At the transition-state theory on rev-vdW-DF2//r2SCAN+rVV10 level, the reaction O-H* + MoO2Cl2 → O-MoO2Cl* + HCl at a full inhibitor layer of (dimethylamino)trimethylsilane (bound by SiMe3(NMe2) + H* → SiC3H9* + C2H7N; 3.1 per nm²), less one molecule per cell, on OH-terminated monoclinic HfO2(-111) (2.3 terminal and 2.3 bridging OH nm⁻²) (surface cell area 1.31 nm², p = 10 Pa) (remark: not checked against measurements; a lower path may exist; from a constrained structure, not a true saddle; the reference layer relaxed to a lower form; the top may be a constrained point on the way into the layer; with estimated vibrations) shows a log10(r_net / s⁻¹) per site at 250 °C, competing reactions neglected of -2.0, a log10(r_net / s⁻¹) per site at 400 °C, competing reactions neglected of -1.1 and a log10(r_net / s⁻¹) per site at 550 °C, competing reactions neglected of -0.9.